Computed values

AgNi5Sn2 (Pm, #6) | MACE-MPA-0 (machine-learned potential) | E_f -0.07 eV atom⁻¹
Ni3Ga2Sn2 (Cm) | DFT-LDA (remark: doubtful: it includes the strain energy of another functional's geometry) | E_f -0.27 eV atom⁻¹
LiLa3MnO7 (P21/m, #11) | PBE+U | E_f -3.22 eV atom⁻¹
Ga3Al2P2Sb3 (R3m, #160) | PET-OMAD-S (machine-learned potential) | E_f -0.23 eV atom⁻¹
Cs2Te3 (Cmc21, #36) | DFT (PBE) (remark: doubtful: it includes the strain energy of another functional's geometry) | E_f -0.74 eV atom⁻¹
ZrSi3C2Ge2 (P3m1, #156) | DFT-LDA (remark: doubtful: it includes the strain energy of another functional's geometry) | E_f 0.13 eV atom⁻¹
Sc2PbTiO6 (Pmn21) | DFT (PBE) | E_f -2.82 eV atom⁻¹
Ni2CuSn (P4/mmm, #123), P4/mmm order with 67% unlike pairs | PET-OMat-S (machine-learned potential) | E_f -0.08 eV atom⁻¹
Ag2In2SeTe3 (Pm, #6), Pm order with 50% unlike pairs | PBE+D3(BJ) (remark: doubtful: it includes the strain energy of another functional's geometry) | E_f -0.17 eV atom⁻¹
WMoP3As (Cm) | DFT (PBEsol) | E_f -0.47 eV atom⁻¹
PdNiSn2 (Pmc21) | PET-OMat-S (machine-learned potential) | E_f -0.35 eV atom⁻¹
Sr2BiTaO6 (R-3, #148) | DFT (PBEsol) | E_f -2.63 eV atom⁻¹
SiSe2 (P-3m1) | PBEsol+D3 | E_f -0.38 eV atom⁻¹; vs experimental value: SiSe2 (phase not stated): formation enthalpy -177.6 kJ/mol (single crystal, 298.15 K, fluorine combustion calorimetry)
FeAg3 (Pmm2, #25) | DFT (PBEsol) | E_f 0.29 eV atom⁻¹
Nb2WCN2 (P3m1, #156) | DFT (PBEsol) | E_f -0.92 eV atom⁻¹
beta-tritin tetranitride (P63/m, #176) | optB88-vdW (remark: doubtful: it includes the strain energy of another functional's geometry) | E_f 0.22 eV atom⁻¹
Na2CoMnO4 (P-3m1, #164) | DFT (PBE) | E_f -1.46 eV atom⁻¹
MgV2O4 (I41/a, #88) | PBE+U | E_f -2.73 eV atom⁻¹
dicopper telluride (Cu2Te) (Cmcm, #63) | revPBE (remark: doubtful: it includes the strain energy of another functional's geometry) | E_f 0.08 eV atom⁻¹; vs experimental value: Cu2Te (hexagonal, P6/mmm): formation enthalpy -41.8 kJ/mol (298 K)
spinel trigermanium tetranitride | DFT (PBEsol) (remark: doubtful) | E_f -0.12 eV atom⁻¹; vs experimental value: Ge3N4 (phase not stated): formation enthalpy -0.0967 eV/atom (298 K)
In3Al4As3Sb4 (R3m) | PET-OMAD-S (machine-learned potential) | E_f -0.16 eV atom⁻¹
TiSnS4 (Cm, #8) | PBE+D3(BJ) | E_f -0.88 eV atom⁻¹
Pd4GePb (P-6m2, #187) | DFT (PBE) (remark: doubtful: it includes the strain energy of another functional's geometry) | E_f -0.15 eV atom⁻¹
Mo2S3Te (Imm2, #44) | MACE-MPA-0+D3(BJ) (machine-learned potential) | E_f -0.78 eV atom⁻¹
W3TaSe4Te4 (Pmm2, #25) | DFT-LDA (remark: doubtful: it includes the strain energy of another functional's geometry) | E_f -0.39 eV atom⁻¹
Cr3SnP (P-421m, #113) | DFT-LDA (remark: doubtful: it includes the strain energy of another functional's geometry) | E_f 0.18 eV atom⁻¹
LuAg2GaO4 (P-1, #2), P-1 order | MACE-MPA-0 (machine-learned potential) | E_f -1.89 eV atom⁻¹
PtPdSTe (R3m) | r2SCAN+rVV10 (remark: doubtful: it includes the strain energy of another functional's geometry) | E_f -0.16 eV atom⁻¹
FeTaTe4 (P2/m, #10) | rev-vdW-DF2 | E_f -0.14 eV atom⁻¹
Hf3Ge3N8 (R3, #146) | DFT (PBE) (remark: doubtful: it includes the strain energy of another functional's geometry) | E_f -0.56 eV atom⁻¹
In2Cu (P-3m1, #164) | RPBE (remark: doubtful: it includes the strain energy of another functional's geometry) | E_f 0.11 eV atom⁻¹
Mo3Co8Al (R3m, #160) | DFT (PBE) | E_f -0.02 eV atom⁻¹